SiO<sub>2</sub>/Si(111) interface, Si atom (bonded to 1 H at 1.50 Å and 4 O at 1.65 to 1.78 Å; bonded to the added H; 5.1 Å into the amorphous SiO2 from the other interface) at interstitial H (charge -1; 6.0 Å into the amorphous SiO2 from the interface) in a stack by r2SCAN ΔSCF on HSE06 geometries (remark: atoms' shifts narrowly missed their lab check; one small model of the interface; the frozen core made Si's shifts 12% too large in test molecules) => change in the same atom's Si 2p binding energy on introducing the defect -1.98 eV